Computed values

Q: What does SevenNet-l3i5+D3(BJ) (machine-learned potential) give for a neutral In_Ga center in hexagonal InGaSSe in P-6m2, hexagonal (32-atom cell, from the pure elements)?
A: The defect formation energy is 0.26 eV.

Task: estimate the optB88-vdW result for a neutral V_Pb center in tetragonal PbTiO3 (under +2% of biaxial strain in the (001) plane, 40-atom cell, from the pure elements) (remark: doubtful: it includes the strain energy of another functional's geometry).
Answer: defect formation energy 4.81 eV

Task: estimate the PBEsol+D3 result for a neutral V_Se center (next to 1 Cd and 3 Hg) in trigonal Cd2HgZnSe4 in P3m1, trigonal (32-atom cell, from the pure elements) (remark: doubtful: it includes the strain energy of another functional's geometry).
Answer: defect formation energy 2.36 eV

Task: estimate the PET-OMat-S (machine-learned potential) result for a neutral N_C center in trigonal HfZr2CN2 in P-3m1, trigonal (24-atom cell, from the pure elements).
Answer: defect formation energy -1.63 eV

Task: estimate the DFT-PBE result for a neutral V_Nb center in 211 MAX phase Nb2AlC (32-atom cell, from the pure elements).
Answer: defect formation energy 3.97 eV

Task: estimate the DFT-PBEsol result for a neutral As_Al center in SC16 AlAs (32-atom cell, Al-rich).
Answer: defect formation energy 1.96 eV

Q: What does rev-vdW-DF2 give for a neutral V_Te center (site 3 of 4) in Td-WTe2 (24-atom cell, Te-rich) (remark: doubtful: it includes the strain energy of another functional's geometry)?
A: The defect formation energy is 2.63 eV.

Q: What does DFT-PBE give for a neutral V_Si center (next to 2 Pt, 2 Si, 2 Ti and 3 Zr) in monoclinic Zr2TiPtSi4 in Pm, monoclinic (32-atom cell, from the pure elements)?
A: The defect formation energy is 0.74 eV.

Task: estimate the MACE-MPA-0 (machine-learned potential) result for a neutral Ge-on-Si antisite in GeSiO4 in Cmmm (under -1.5% of biaxial strain in the (001) plane ({001} on the underlying tetragonal axes), 24-atom cell, from the pure elements).
Answer: defect formation energy 3.24 eV

Task: estimate the DFT-r2SCAN result for a neutral O vacancy (site 2 of 3) in Na14Mn2O9 in P-3 (25-atom cell, from the pure elements) (remark: doubtful).
Answer: defect formation energy 5.28 eV

Q: What does DFT-PBE give for a neutral Li interstitial in GeSi5N8 in Pm (28-atom cell, from the pure elements) (remark: doubtful: it includes the strain energy of another functional's geometry)?
A: The defect formation energy is 2.03 eV.

Task: estimate the DFT-PBEsol result for a neutral V_Pt center in cubic PtSiS in P213, cubic (24-atom cell, from the pure elements) (remark: doubtful: it includes the strain energy of another functional's geometry).
Answer: defect formation energy 4.63 eV

Task: estimate the DFT-PBE result for a neutral Cu-on-Ag antisite (next to 12 Ag) in Ag3Cu2In in P-6m2 (24-atom cell, from the pure elements).
Answer: defect formation energy 0.39 eV

Task: estimate the DFT-r2SCAN result for a neutral V_In center (site 1 of 3) in hexagonal In7Bi in P-6m2, hexagonal (24-atom cell, In-rich) (remark: doubtful: it includes the strain energy of another functional's geometry).
Answer: defect formation energy 0.05 eV

Task: estimate the PET-OMat-S (machine-learned potential) result for a neutral Al vacancy (site 1 of 2) in InAl3NAs3 in Cm (32-atom cell, from the pure elements).
Answer: defect formation energy 3.56 eV

Q: What does DFT-PBE give for a neutral V_Ti center (site 1 of 2) in monoclinic Ti4Si3Ge in P2/m, monoclinic (32-atom cell, from the pure elements) (remark: doubtful: it includes the strain energy of another functional's geometry)?
A: The defect formation energy is 1.50 eV.